Calculated properties

At the r2SCAN+rVV10 shifted to the HSE06 gap level, C14H14AgClN4O6 (C2/c) shows a real part of the refractive index at 589 nm with the electric field 25° off the a axis of 1.65, an index of refraction along b at a wavelength of 589 nm of 1.86 and a refractive index at 589 nm at 43° to the c axis of 1.93.